DFT results

Compound	Space group	Method	Remark	θD^el [K]
TaPt2Cu	I4/mmm	PBEsol	-	320.7
CrAl₂Y₆N₃	C2/m, monoclinic	PET-OMat-S (machine-learned potential)	not the ground state	353.6
strontium pyroniobate (Sr₂Nb₂O₇)	C2/m, monoclinic	PBEsol	-	310.1
Sc₄AsP₂Te	Cmmm, orthorhombic	r2SCAN	-	446.7
Ag₂LaCd	R3̄m, rhombohedral	HSE06	-	167.0
CaBaLi₂P₂	P3̄m1, trigonal	LDA	-	403.8
PdRbCsCl₄	Pmmm, orthorhombic	LC-ωPBE	-	144.4
PdV₅	Cmmm, orthorhombic	PBEsol	-	458.4
ordered In₀.₈Al₀.₂P	Imm2, orthorhombic	PET-MAD-S 1.6 (machine-learned potential)	-	316.0
Rb2CdF4	I4/mmm	LDA	-	253.0
NbNiTe	P3m1, trigonal	BEEF-vdW	-	234.6
Al₃PtMoTi	Amm2, orthorhombic	PBEsol	-	438.1
CuCo₂Zr₂	Immm, orthorhombic	PBEsol	-	294.2
GaLuCO	R3̄m, rhombohedral	PBEsol	-	485.0
KRhO2	R3m	PBEsol	-	455.1
AgPdSc	Cmcm, orthorhombic	PBEsol	-	279.8